Calculations on Ga substituting for Zn in Ca5ZnO6 in C2/m (1 in 4) with r2SCAN+D3(BJ) yield a calculated maximum gap around the Fermi energy of 2.678 eV and a calculated occupied-unoccupied gap of 0.517 eV.
With PBEsol, we obtain for the point defect Sb_Se in KBiSeTe in R3m (1 in 7) a substitution energy E_sub of 2.15 eV.
Calculations on the point defect Pd_Ag (next to 9 Ag and 3 Au) in AuAg5 intermetallic in P-62m (1 in 30) with r2SCAN yield a N(E) within ~0.4 eV of EF of 0.256 states/eV per atom.
With PET-OMAD-S (machine-learned potential), we obtain for HfTi2Rh4In intermetallic in C2/m (remark: doubtful: the cell and its end members may not have kept one structure) an alloy formation enthalpy from the R-3m parent compounds Hf3Rh4In and Ti3Rh4In of 11.77 meV/atom.